Calculated properties

- Ga3RuCaLi (space group No. 160), under biaxial strain of -0.75% in the (0001) plane: HISS+SOC calculated energy gap 0.00 eV
- As2SSe2 (space group No. 12): MACE-MPA-0+D3(BJ) (machine-learned potential) E_form -0.15 eV atom⁻¹
- Cu7Te (space group No. 225): r2SCAN meta-GGA density of electronic states g(E) within roughly 0.2 eV on either side of the Fermi level 0.380 states/eV per atom
- Sr2PtH4 (space group I4/mmm), +2% biaxial strain in the (001) plane, other dimensions held: r2SCAN meta-GGA (remark: without LO-TO splitting) maximum zone-center phonon frequency (no LO-TO splitting) 2059 cm-1
- defect chalcopyrite zinc gallium telluride: revPBE0 calculated energy gap 2.58 eV [expt.: band gap = 1.35 eV (defect chalcopyrite, 298 K)]
- Ga5P2As2Sb (space group No. 160), under 6 GPa pressure: DFT (PBEsol) lowest zone-centre optic mode frequency (negative when imaginary) 33.16 cm-1
- InTlLi2I4 (space group No. 10): MACE-MPA-0 (machine-learned potential) Voigt–Reuss–Hill shear modulus 5.42 GPa, VRH-averaged elastic modulus E 14.65 GPa, Poisson's ratio (Voigt–Reuss–Hill average) 0.350, longitudinal wave speed cL in a polycrystal 2.191 km s⁻¹, aggregate shear-wave velocity VS 1.052 km s⁻¹, Debye temperature from elastic wave velocities 107.1 K
- Pb4Se3Te (space group R-3m): r²SCAN+rVV10 calculated energy gap 0.68 eV